Task: estimate the LDA on PBEsol geometries result for amorphous Ta48Al12C40 (a-Ta48Al12C40) (melt-quenched) (remark: some light atoms bonded to each other; one sample is partly crystalline; a learned potential made the glass).
Answer: electronic density of states at the Fermi energy 0.35 states/(eV atom)

Q: What does transition-state theory on rev-vdW-DF2//r2SCAN+rVV10 give for the etch step (*N)2(*NH)Si(OH) + HF(g) → (*N)2SiF(OH)···*NH2 (HF adding across the Si-N back bond (to *NH)) on (0001)-oriented β-Si3N4 covered by OH and NH species at respective areal densities of 6.0 and 6.0 per nm² (1.50 nm² cell) (remark: r2SCAN+rVV10 missed its lab check on barriers; the surface is metastable, as it has a lower form)?
A: The log₁₀ of the barrier-crossing rate (s⁻¹ per free site) from the gas phase at 25 °C and 1 Torr is -8.1, the log₁₀ of the barrier-crossing rate (s⁻¹ per free site) from the gas phase at 250 °C and 1 Torr is -3.7, the log₁₀ of the barrier-crossing rate (s⁻¹ per free site) from the gas phase at 600 °C and 1 Torr is -1.3, the log10 of the rate constant in s⁻¹ for reaction from the adsorbed state at 25 °C is -6.5, the log10 of the rate constant in s⁻¹ for reaction from the adsorbed state at 250 °C is 1.6 and the log10 of the rate constant in s⁻¹ for reaction from the adsorbed state at 600 °C is 5.8.

Q: What does scalar-relativistic LDA give for an isolated neutral Sr–Ag atom pair (lowest electronic state found, relative to the separate atoms) (remark: not checked against measurements)?
A: The interaction energy at a separation of 2.2 Å is -0.294 eV, the interaction energy at a separation of 2.4 Å is -1.199 eV and the interaction energy at a separation of 2.6 Å is -1.596 eV.

Task: estimate the r2SCAN ΔSCF on r2SCAN+rVV10 geometries result for a surface Ni atom (bonded to H and 5 Si, and to Si of the adsorbate; 0.2 Å above the adsorbate-free surface's top heavy atom) beside intact adsorbed SiH4 on pristine (010) facet of Pnma NiSi (smallest lattice constant b) (coverage 0.89 per nm²) (remark: its lab check passed, but had no case like this; the thin slab distorts; the surface is metastable, as it has a lower form; at best metastable, as a reacted form is lower).
Answer: Ni 2p3/2 core-level shift with respect to the substrate line -0.51 eV, initial-state contribution to the substrate-referenced nickel 2p3/2 binding-energy shift -0.31 eV and final-state relaxation term in BE(Ni 2p3/2) − BE(substrate Ni 2p3/2) -0.20 eV

Task: estimate the B2GP-PLYP-D3(BJ)//ωB97X-D3(BJ) result for gaseous Rh(NH2)(OAc)2 (name: bis(acetato)(amido)rhodium) (remark: not checked against measurements).
Answer: IE_v 8.19 eV, adiabatic ionization energy 8.09 eV, vertical electron affinity (VEA) 0.90 eV, adiabatic electron affinity (rearranged anion) 2.08 eV and vertical detachment energy of the rearranged anion 3.41 eV

Q: What does HSE06 on r2SCAN geometries give for a Ga atom (bonded to 4 O; 3.76 Å from the defect) at interstitial H (charge +1; as a hydroxyl; nearest metals Ga at 2.4 Å, Zn at 2.4 Å, Ga at 2.6 Å, Ga at 3.1 Å and Ga at 3.2 Å) in a-GaZnO (Ga:Zn = 5:1) (remark: such values missed their lab check; a learned potential made the glass)?
A: The ⁷¹Ga NMR quadrupolar coupling parameter C_Q is 23.4 MHz.

Q: What does r²SCAN give for polar orthorhombic (Pca21) ZrO2 ((001) film at +3% biaxial strain) (remark: not checked against measurements)?
A: The a-axis lattice parameter is 5.445 angstrom, the b-axis lattice parameter is 5.224 angstrom and the cell parameter c is 5.022 angstrom.

Task: estimate the HSE result for P on Si's site in α-quartz SiO2 (space group P3221) (charge 0, spin 1/2, about C2 symmetry, nucleus: Si with 4 O at 1.60 to 1.62 Å, 4.5 Å from the atom with the most spin, mean of 2 alike) (remark: this charge is never the stable one; the isotropic part lacks core polarization).
Answer: ²⁹Si principal hyperfine coupling constant (smallest in magnitude) 0.28 MHz, ²⁹Si A-tensor principal component of second-largest magnitude 0.81 MHz and largest-magnitude principal value of the ²⁹Si hyperfine tensor 0.85 MHz

Q: What does r²SCAN give for wurtzite-type Al0.75Sc0.25N containing Zr at 6.25% of cation sites and charge-balancing cation vacancies at 2.08% of cation sites (stress-free, one quasi-random Al32Sc12Zr3N48 cell) (remark: the same calculation in r2SCAN+rVV10 missed its lab check)?
A: The ε∞,⊥ is 5.02 and the high-frequency dielectric constant parallel to the c axis is 5.30.

Task: estimate the PBEsol on HSE06 geometries result for a silicon–vacancy defect pair (SiAl–VO) in corundum (Al2O3) (charge -2, spin 1/2, about C1 symmetry, nucleus: Al with 5 O at 1.79 to 2.16 Å, 2.33 Å from the atom with the most spin).
Answer: ²⁷Al CQ -14.1 MHz and N↑ − N↓ in the atom's Voronoi cell 0.050 electrons

Task: estimate the r²SCAN result for hafnium in an interstitial position (Hf_{i}) in Si (net spin 2 μB at charge +2 and 3 μB at charge +1) (remark: the spin is unsure; from an extrapolated curve; such barriers missed their lab check, and real ones can be far lower).
Answer: Eb,p (classical, CC diagram, q = +1 before capture) 0.00 eV

Task: estimate the RPBE on rescaled rev-vdW-DF2 geometries result for Br in place of one Si atom in the top plane of the Ru/Si-terminated CsCl-type RuSi(110) surface (Br relaxes off the site) (remark: the same calculation in rev-vdW-DF2 missed its lab check on pure metals).
Answer: Br-for-Si substitutional energy with μ(Br) = E(HBr, gas) − ½E(H2, gas) and μ(Si) = E(solid Si) per atom 0.61 eV and ΔE_seg (this site minus the equivalent site at 4.2 Å depth) -4.89 eV

Task: estimate the r²SCAN result for an O atom (bonded to 2 In and 2 Zn; 3.49 Å from the defect) at an O vacancy (charge 0; the missing O was bonded to 1 In, 2 Ga and 1 Zn; nearest metals In at 1.7 Å, Ga at 2.0 Å, Zn at 2.1 Å, Ga at 2.2 Å and In at 3.7 Å) in non-crystalline In–Ga–Zn oxide with [In]:[Ga]:[Zn] = 3:1:2 (remark: not checked against measurements; a learned potential made the glass; it may ionize in a larger cell; with the core hole its sign may differ).
Answer: ΔEB(O 1s, initial state) with respect to the pristine-film O average 0.25 eV and ΔEB(O 1s, initial state) with respect to the same site in the defect-free cell 0.12 eV

Task: estimate the r²SCAN result for delta-Pd2Al3 (space group P-3m1).
Answer: a-axis length 4.218 angstrom and cell parameter along the c axis 5.162 angstrom
As measured, it has a = 4.219, c = 5.161 Å (D5_13).

Q: What does HISS give for V_O with added H near the a-HfO2/a-InGa3Zn2O8 interface (1.0 Å into the amorphous HfO2 from interface 1) (remark: one site in one model; includes a wider rearrangement of the stack; a lower structure may be missing; the passivant doesn't stay bonded at the defect; not checked against measurements)?
A: The binding energy of H relative to a free H atom (positive if bound), Fermi level at the VBM of amorphous InGa3Zn2O8 is 5.96 eV, the Eb(H) at EF = midgap of a-InGa3Zn2O8 (vs. free H atom, Eb > 0 means bound) is 4.05 eV and the E_bind of H (isolated-atom reference, positive = stable against loss of the atom), EF at the amorphous InGa3Zn2O8 CBM is 2.15 eV.

Task: estimate the RPBE on rescaled rev-vdW-DF2 geometries result for Mo in place of one Ti atom 0.2 Å below the TiN(100) surface (remark: the same calculation in rev-vdW-DF2 missed its lab check on pure metals; run without spin, though it may be magnetic).
Answer: substitution energy of Mo for Ti relative to bulk Mo and bulk Ti 2.83 eV and ΔE_seg (this site minus the equivalent site at 4.2 Å depth) -0.23 eV

Task: estimate the HSE06-D3(BJ)//r2SCAN+rVV10 result for the reaction O-H* + HfCl4 → O-HfCl3* + HCl at a full inhibitor layer of (dimethylamino)trimethylsilane (bound by SiMe3(NMe2) + H* → SiC3H9* + C2H7N; 3.9 per nm²), less one molecule per cell, on a-Ta2O5 (4.7 OH/nm²) (1.27 nm² cell) (remark: not checked against measurements; one patch of a glass that a learned potential made; the slab has a lower form).
Answer: ETS relative to the separated reactants 0.02 eV, ETS − EIS, with the adsorbed state as initial state (IS) 1.03 eV, shift of the transition-state energy by the inhibitor, inhibited less uninhibited surface, each at its best site 1.58 eV, reaction energy to the adsorbed products, relative to the separated reactants -0.05 eV and overall energy change of reaction from isolated reactants to isolated products -0.43 eV

Q: What does PBEsol on r2SCAN+rVV10 geometries give for a vacancy of O at the 180° domain wall on (110) in polar orthorhombic (Pca21) Hf0.5Zr0.5O2 (with the tetragonal pattern reversed and the polar layers in register, cations ordered in planes that alternate along c, charge 0, defect at (0.25, 0.75, 0.25) of the non-polar parent's cell, 3-fold O site, one defect per 74 Å² of wall) (remark: not checked against measurements)?
A: The defect–domain-wall binding energy (positive = attractive) is 0.287 eV and the magnitude of the energy change of the defect from one domain to the other is 0.001 eV.

Task: estimate the PBE0-D3(BJ) result for the gas-phase reaction Si(NHtBu)(NMe2)3 → Si(NMe2)3 + NHtBu (remark: not checked against measurements).
Answer: bond dissociation enthalpy at 298 K 416.0 kJ/mol and ΔrS(298 K, 1 bar) 227 J/(mol K)

Q: What does transition-state theory on PBEsol with r2SCAN+rVV10's prefactor give for an isolated Mo adatom on W(110) under 1.5% biaxial tensile strain (remark: not checked against measurements)?
A: The per-path rate constant for hopping in the lowest-barrier direction at 25 °C is 0.016 s⁻¹, the per-path rate constant for hopping in the lowest-barrier direction at 100 °C is 11 s⁻¹, the per-path rate constant for hopping in the lowest-barrier direction at 250 °C is 18000 s⁻¹ and the per-path rate constant for hopping in the lowest-barrier direction at 400 °C is 1.1e+06 s⁻¹.

Task: estimate the r²SCAN result for Pca2₁ Hf0.5Zr0.5O2 (clamped to the polar phase's (001) plane at +1% biaxial strain, in its own lowest orientation, one quasi-random Hf16Zr16O64 cell) (remark: not checked against measurements).
Answer: energy referenced to the polar Pca21 film -4.7 meV per formula unit

Q: What does r²SCAN give for a nitrogen vacancy (VN) in GaN (charge +3)?
A: The 2-atom average of the Ga net atomic charge (Bader) at 2.3 Å from the defect center is 1.49 e, the 2-atom average of the Ga net atomic charge (Bader) at 2.4 Å from the defect center is 1.50 e and the 12-atom average of the N net atomic charge (Bader) at 3.2 Å from the defect center is -1.58 e.

Q: What does GGA-PBEsol give for HfO2 (polar orthorhombic Pca2₁) doped with Ba on 3.12% of the cation sublattice and charge-balanced by vacancies on 1.56% of O sites ((111) film at 0% biaxial strain, one quasi-random Hf31BaO63 cell) (remark: not checked against measurements)?
A: The a-axis lattice parameter is 5.249 angstrom, the b-axis lattice parameter is 5.021 angstrom and the cell parameter c is 5.065 angstrom.

Task: estimate the transition-state theory on r2SCAN+rVV10 with RPBE's prefactor result for a single aluminum adatom at the B-type step edge, with its triangular microfacet, on cobalt (0001) (remark: this method missed its lab check on barriers; the prefactor is assumed, and may be tenfold off).
Answer: step-edge exchange rate per path for adatom descent at 25 °C 2.6e+10 s⁻¹ and step-edge exchange rate per path for adatom descent at 100 °C 6.3e+10 s⁻¹